* Ga-on-Hf substitutional defect near the amorphous HfO2/amorphous In3GaZn2O8 heterointerface, 0.7 Å into the amorphous HfO2 from interface 2, at a site bonded to 8 O, Fermi level at the VBM of amorphous In3GaZn2O8, against α-Ga and hcp Hf: HISS (remark: one site in one model; a hybrid's energy for a metal is a doubtful reference; not checked against measurements) formation energy (charge 0) 7.59 eV, formation energy (charge -1) 9.15 eV
* C on Si's site near the interface of SiO2 on the polar faces of 4H-SiC (model 3), 4.7 Å into the amorphous SiO2 from interface 1, the Si face, (0001), of 4H-SiC against SiO2, at a site bonded to 4 O, Fermi level at the VBM of 4H-SiC, against graphite and Si: hybrid DFT (HSE06) (remark: one site in one model; not checked against measurements) formation energy (charge 0) 7.63 eV
* CH2C(CH2)N adsorbed on Ni/Si-terminated NiSi(010) (axes b < a < c): r²SCAN+rVV10//rev-vdW-DF2 (remark: the same calculation in rev-vdW-DF2 missed its lab check) formation energy (against CH4(g), NH3(g) and H2(g)) 2.42 eV
* SiH2I adsorbed on Si-terminated NiSi2(111) precovered with 15.6 Ni per nm², 1.15 nm² cell: rev-vdW-DF2 (remark: this method missed its lab check on clean surfaces) formation energy (against SiH4(g), HI(g) and H2(g)) -2.93 eV, change in adsorption energy from the clean surface (positive if weaker) -1.37 eV
* hydrogen interstitial near the interface between orthorhombic HfO2(100) and amorphous Al2O3, 1.5 Å into the orthorhombic HfO2 from interface 1, bonded to 1 Hf + 1 O at charge +1, bonded to 2 Hf at charge -1, Fermi level at the VBM of orthorhombic HfO2, against H2 molecules: hybrid DFT (HSE06) (remark: one site in one model; not checked against measurements) formation energy (charge +1) -2.95 eV, formation energy (charge -1) 5.11 eV
* interstitial O in amorphous Ga-Zn oxide (Ga:Zn = 2:1), mean over 4 sites with 2 Ga + 2 Zn around the defect's anion, Fermi level at the conduction band minimum, against ½O2: hybrid DFT (HSE06) (remark: a learned potential made the glass; not checked against measurements, and a related check on crystals missed) formation energy (charge -2) -2.28 eV
* SiH3 on Si-terminated tetragonal MoSi2(112) in the presence of preadsorbed fluorine (16.9 × 10¹⁴ atoms/cm²), simulation cell of 1.24 nm² in the surface plane: RPBE//rev-vdW-DF2 (remark: the same calculation in rev-vdW-DF2 missed its lab check on clean surfaces; the surface itself rearranges; the layer rearranges into a higher form than its reference, and a lower one may exist; the layer has a lower arrangement that the search missed; may include a further rebuilding of the surface) formation energy (against SiH4(g) and H2(g)) 1.12 eV, change in adsorption energy from the clean surface (positive if weaker) 1.63 eV
* interstitial gallium near the interface between amorphous Al2O3 and the underlying amorphous InGa3Zn2O8, 1.8 Å into the amorphous InGa3Zn2O8 from interface 1, bonded to 4 O at charge +3, bonded to 3 O + 1 Zn at charge +1, Fermi level at the VBM of amorphous InGa3Zn2O8, against α-Ga: DFT (r2SCAN) (remark: one site in one model; includes a wider rearrangement of the stack; not converged with the cell's size; not checked against measurements) formation energy (charge +1) -1.71 eV